First-principles data

We ran MACE-MPA-0 (machine-learned potential) on SnSi4C5 (R3m) and found that its bulk modulus is 190 GPa.
When NiFe4 (C2/m) is calculated with MEAM (force field), the bulk modulus is 175 GPa. Experiment gives Fe0.8Ni0.2 (alloy, ε (hcp), P63/mmc) a bulk modulus of 171.8 GPa (high-pressure phase, extrapolated to zero pressure, diamond-anvil XRD).
We ran DFT (PBEsol) on VTaP2 (Imm2) and found that its bulk modulus is 203 GPa.
We ran DFT-LDA on Sb2Ge2Se5 (P-3m1) and found that its bulk modulus is 52 GPa.
We ran PET-OMAD-S+D3(BJ) (machine-learned potential) on GaAlCdSe4 (I-4) and found that its bulk modulus is 41 GPa.
When Zr2N2ClBr (R3m) is calculated with SevenNet-l3i5+D3(BJ) (machine-learned potential), the bulk modulus is 55 GPa.
We ran rigid-ion Morse (force field) on CoZnCa2Si4O12 (C2) and found that its bulk modulus is 104 GPa.
We ran GFN1-xTB (tight binding) on W3S4Se2 (Cm) and found that its bulk modulus is 62 GPa.